Calculated properties

Task: estimate the DFT-PBE result for ordered Sn$_{0.5}$Si$_{0.5}$O$_2$ (P-42$_1$m).
Answer: hole effective mass m$_h$* harmonically averaged over directions 1.578 m₀

Task: estimate the DFT (LDA) result for ZnSiO3 (Ibam) (+1% uniaxial strain along [010]).
Answer: hole effective mass m$_h$* harmonically averaged over directions 1.642 m₀